crystal & symmetry & system & functional & remark & result \\
\hline
In₅Ga₂P₃Sb₄ & Cm, No. 8 & - & DFT-LDA & - & theoretical gap between filled and empty levels 0.000 eV \\
InGa3P3As & Amm2 & neutral P-on-In antisite, 32-atom cell & revPBE0 & - & theoretical gap between filled and empty levels 1.006 eV \\
chalcopyrite CdSiSb₂ & - & - & GGA-PBEsol & - & bulk modulus 52 GPa \\
Pt₂Cu₁₃ & P1̄, No. 2 & (100) face, 10.6 Å slab & r²SCAN & - & density of states within about 0.2 eV of the Fermi level 0.345 states/eV per atom \\
Sr₂NiTaO₆ & I4/m, No. 87 & La_Sr, sublattice concentration 1/8 & GGA-PBEsol & - & density of states within about 0.4 eV of the Fermi level 0.186 states/eV per atom; spin polarisation near the Fermi level 81.94 %; net spin moment of the cell 5 μB; largest spin moment on one atom 1.003 μB \\
Ti₂Pt₃Zn₂ & R3̄m, No. 166 & (0001) face, 13.2 Å slab & SevenNet-0 (machine-learned potential) & - & surface energy 0.71 J/m² \\
Sr₂ZrTiO₆ & C2/m, No. 12 & Va_O[0] (4-fold site), 30-atom supercell, elemental reference states & r²SCAN & - & formation energy 6.60 eV \\
LiRhS₂ & P3̄m1, No. 164 & - & SOGGA & - & shear modulus (Hill average) 42.69 GPa; Young's modulus (Hill average) 108.2 GPa; elastic constant C11 179.2 GPa; elastic constant C12 66.25 GPa; elastic constant C13 42.98 GPa; elastic constant C33 87.94 GPa \\
BaMg2P2 & I4/mmm & Te substituting for P, 1 in 18 & HSE & doubtful: it includes the strain energy of another functional's geometry & substitution energy 0.42 eV \\
Sr₂HfTe₄ & Pbam, No. 55 & - & GGA-PBEsol & - & shear modulus (Hill average) 18.54 GPa; Young's modulus (Hill average) 47.64 GPa; Poisson's ratio (Hill average) 0.285; longitudinal speed of sound in a polycrystal 3.181 km/s; transverse speed of sound in a polycrystal 1.745 km/s \\
HfZr3Sb2P2 & P3m1 & Se substituting for P (next to 3 Hf and 3 Zr), 1 in 8 & TM & - & substitution energy 0.65 eV \\
δ-Al3Ni2 & P-3m1 & Sn substituting for Al (11-fold site), 1 in 18 & DFT-LDA & - & density of states within about 0.4 eV of the Fermi level 0.275 states/eV per atom \\